Relaxed structures from a DFT study of a (101) superlattice of rutile TiO2 and ZrO2; 2 and 2 cation planes in turn, stress-free

They can include metastable forms, forms that only their symmetry keeps from distorting, and reference structures, such as a clean host or a free molecule. Many lattices were held, and may come from another functional. Learned potentials proposed many of the starting structures, and made any amorphous part.

A crystal, started in the rutile structure (TiZrO4), loosely relaxed in PBEsol with the lattice free:
{"group": "Pc", "cell": {"a": 10.404, "b": 4.736, "c": 5.663, "beta": 96.44}, "sites": [["O", "2a", 0.07, 0.0415, 0.2351], ["O", "2a", 0.1678, 0.4295, 0.5254], ["O", "2a", 0.3336, 0.0616, 0.9657], ["O", "2a", 0.4323, 0.4377, 0.2717], ["O", "2a", 0.5985, 0.0722, 0.7101], ["O", "2a", 0.6976, 0.4533, 0.0006], ["O", "2a", 0.8369, 0.0506, 0.4701], ["O", "2a", 0.9307, 0.4442, 0.7597], ["Ti", "2a", 0.0004, 0.2399, 0.5158], ["Ti", "2a", 0.7682, 0.2503, 0.7645], ["Zr", "2a", 0.2479, 0.2465, 0.2393], ["Zr", "2a", 0.5168, 0.2535, 0.998]]}

A crystal, started in the rutile structure (TiZrO4), loosely relaxed in PBEsol with the lattice free:
{"group": "P2_1/c", "cell": {"a": 10.413, "b": 4.756, "c": 5.666, "beta": 96.17}, "sites": [["O", "4e", 0.0497, 0.1894, 0.1505], ["O", "4e", 0.2147, 0.6807, 0.0905], ["O", "4e", 0.312, 0.2059, 0.8826], ["O", "4e", 0.453, 0.6907, 0.8575], ["Ti", "4e", 0.3806, 0.0137, 0.5958], ["Zr", "4e", 0.1335, 0.0007, 0.8756]]}

A crystal, started in the rutile structure (TiZrO4), relaxed in PBEsol with the lattice free:
{"group": "P2_1/c", "cell": {"a": 10.401, "b": 4.729, "c": 5.659, "beta": 96.51}, "sites": [["O", "4e", 0.0491, 0.1867, 0.1548], ["O", "4e", 0.2153, 0.6775, 0.0926], ["O", "4e", 0.315, 0.205, 0.8808], ["O", "4e", 0.4531, 0.6993, 0.8534], ["Ti", "4e", 0.3858, 0.5014, 0.1442], ["Zr", "4e", 0.1349, 0.0055, 0.8812]]}

A crystal, started in the rutile structure (TiZrO4), relaxed in r2SCAN+rVV10 with the lattice free:
{"group": "P2_1/c", "cell": {"a": 10.435, "b": 4.727, "c": 5.659, "beta": 96.78}, "sites": [["O", "4e", 0.0495, 0.1853, 0.1559], ["O", "4e", 0.2154, 0.6759, 0.0919], ["O", "4e", 0.3153, 0.2057, 0.8813], ["O", "4e", 0.453, 0.6994, 0.8531], ["Ti", "4e", 0.3858, 0.0004, 0.6425], ["Zr", "4e", 0.135, 0.0053, 0.8815]]}

A crystal, started in the rutile structure (TiZrO4), relaxed in LDA with the lattice free:
{"group": "P2_1/c", "cell": {"a": 10.33, "b": 4.692, "c": 5.601, "beta": 96.74}, "sites": [["O", "4e", 0.0488, 0.1838, 0.1582], ["O", "4e", 0.215, 0.6753, 0.0922], ["O", "4e", 0.3158, 0.2081, 0.8804], ["O", "4e", 0.4524, 0.6991, 0.8534], ["Ti", "4e", 0.3855, 0, 0.6384], ["Zr", "4e", 0.1357, 0.0077, 0.8837]]}
